Calculated properties

Q: What does r2SCAN give for tetragonal C2Y?
A: The a is 3.676 angstrom, the c lattice constant is 6.185 angstrom, the density ρ is 4.488 g cm⁻³, the average nearest-neighbor distance is 1.677 angstrom and the shortest interatomic contact is 1.293 angstrom.
Experimentally, it has a = 3.661, c = 6.173 Å (CaC2 type) and a density of 4.53 g/cm³ (tetragonal, theoretical).

Task: estimate the LAK result for neutral V_Ge (next to 3 Ge and 1 Si) in Ge5Si2Sn (Pmm2) (32-atom cell, chemical potentials of the pure elements) (remark: doubtful: it includes the strain energy of another functional's geometry).
Answer: formation energy E_f 3.27 eV

Task: estimate the rev-vdW-DF2 result for a (010) slab of magnesium zinc telluride (Mg2ZnTe3) (Cc) (film thickness 6.7 Å).
Answer: theoretical lowest direct band-gap energy E_dir 2.147 eV

Task: estimate the HISS result for strontium calcium fluoride (SrCaF2) (R-3m) (remark: doubtful: the average over energy may be far from the value at the Fermi level itself, and can even change the other way).
Answer: D(E) averaged from about 0.4 eV below to about 0.4 eV above E_F 0.220 states/eV per atom

Task: estimate the PBEsol result for In_Si (site 5 of 7) in 21R-CSi (R3m) (14.3% In-doped) (remark: doubtful).
Answer: net spin magnetic moment per cell 0.210 Bohr magnetons and largest atomic spin magnetic moment 0.126 Bohr magnetons

Task: estimate the HISS result for Se_Te in IPdTe (P42/mmc) (sublattice concentration 1/8) (remark: doubtful: the cells may differ in a second way, such as a distortion that only some of them made, so their differences needn't come from the stated change).
Answer: D(E) averaged from about 0.4 eV below to about 0.4 eV above E_F 0.117 states/eV per atom

Q: What does r2SCAN give for a (11-20) slab of yttrium indium selenide (YInSe3) (R3c) (film thickness 3.5 Å) (remark: doubtful: it includes the strain energy of another functional's geometry)?
A: The surface energy is 0.61 J/m2.

Task: estimate the PET-OMat-S (machine-learned potential) result for Cl_Te (site 3 of 3) in Hg5SSeTe3 (Cm) (sublattice concentration 1/9).
Answer: ΔE_sub -0.87 eV

Task: estimate the MS-PBEl result for tungsten molybdenum carbide (W4Mo2C3) (Cm).
Answer: D(E) averaged from about 0.4 eV below to about 0.4 eV above E_F 0.564 states/eV per atom

Task: estimate the HSE06 result for a (100) slab of tantalum germanide (Ta3Ge2) (P4/mbm) (film thickness 10.2 Å).
Answer: vacuum work function 4.44 eV

Task: estimate the HSE06 result for nickel hafnium germanide (Ni6HfGe4) (P-6m2).
Answer: D(E) averaged from about 0.4 eV below to about 0.4 eV above E_F 0.350 states/eV per atom

Task: estimate the PBEsol result for intermetallic TaNb2Mn3(110) surface (P4/mmm) (film thickness 8.6 Å).
Answer: vacuum work function 4.63 eV

Q: What does HSE06 give for neutral O_i in intermetallic RuCuZn2 (C2/m) (calculated in a cell of 36 atoms)?
A: The D(E) averaged from about 0.4 eV below to about 0.4 eV above E_F is 0.371 states/eV per atom.

Q: What does r2SCAN give for aluminum silicide (Al8Si) (I4/mmm)?
A: The a is 8.445 angstrom and the c lattice constant is 3.949 angstrom.

Task: estimate the HSE06 result for Li_Mg (site 1 of 2) in intermetallic Mg3Pt12Au (P4/mmm) (sublattice concentration 1/6).
Answer: ΔE_sub 0.97 eV

Q: What does PET-OMAD-S (machine-learned potential) give for intermetallic Mg2Sc2Zr (I4/mmm)?
A: The Voigt–Reuss–Hill shear modulus is 25.03 GPa, the E_VRH is 63.68 GPa, the c11 is 90.68 GPa, the c12 is 11.88 GPa, the c13 is 37.75 GPa and the c33 is 63.34 GPa.

Task: estimate the PBEsol result for Sc_Y in intermetallic YAu4Zn3 (R-3m) (sublattice concentration 1/4).
Answer: ΔE_sub 0.51 eV

Task: estimate the HSE06 result for molybdenum lead oxide (Mo3PbO8) (Immm).
Answer: theoretical energy band gap 0.00 eV

Task: estimate the BLYP result for the (010) surface of SrAg2GaSn (Imm2) (6.7 Å film).
Answer: vacuum work function 3.05 eV

Q: What does r2SCAN+SOC give for La4SbSi2 (I-42d)?
A: The D(E) averaged from about 0.4 eV below to about 0.4 eV above E_F is 0.696 states/eV per atom.

Task: estimate the r2SCAN result for F6KP(11-20) surface (R-3) (film thickness 3.7 Å).
Answer: ionization potential 9.44 eV

Task: estimate the r2SCAN+D3(BJ) result for neutral V_Se (site 1 of 6) in Hf3Se6Te4Zr2 (P3m1) (calculated in a cell of 45 atoms).
Answer: D(E) averaged from about 0.4 eV below to about 0.4 eV above E_F 0.316 states/eV per atom

Q: What does r2SCAN give for a neutral Mg vacancy in KMgBi (P4/nmm) (24-atom cell, from the pure elements)?
A: The formation energy E_f is 2.26 eV.

Task: estimate the LDA result for Ru_Ge in thortveitite-type Ge2O7Sc2 (sublattice concentration 1/6) (remark: doubtful: it includes the strain energy of another functional's geometry).
Answer: ΔE_sub 3.68 eV

Q: What does rev-vdW-DF2 give for neutral V_Nb (16-fold site) in intermetallic NbCo (P63/mmc) (calculated in a cell of 36 atoms)?
A: The D(E) averaged from about 0.4 eV below to about 0.4 eV above E_F is 1.214 states/eV per atom.

Q: What does r2SCAN give for Sb2Se4Sr (Fdd2)?
A: The a is 12.97 angstrom, the b is 13.77 angstrom and the c lattice constant is 9.185 angstrom.

Q: What does PBEsol give for CSi8Sn (Cm)?
A: The ΔE_f is 0.17 eV atom⁻¹.

Q: What does HSE06 give for a neutral Cu vacancy (site 3 of 3) in Ba2Cu4GeSb3 (P-4m2) (30-atom cell, from the pure elements) (remark: doubtful: it includes the strain energy of another functional's geometry)?
A: The formation energy E_f is 0.77 eV.

Task: estimate the rVV10 result for TaW5As6 (Amm2).
Answer: theoretical energy band gap 0.00 eV

Q: What does PBEsol give for VMoP2 (P-3m1)?
A: The ΔE_f is -0.83 eV atom⁻¹.

Q: What does HSE12 give for a neutral Mo-on-Hf antisite in HfMoSb (I4/mmm) (30-atom cell)?
A: The D(E) averaged from about 0.4 eV below to about 0.4 eV above E_F is 0.268 states/eV per atom.

Q: What does PBEsol give for In3La2Mg3YZn6 (F222)?
A: The ΔE_f is -0.33 eV atom⁻¹.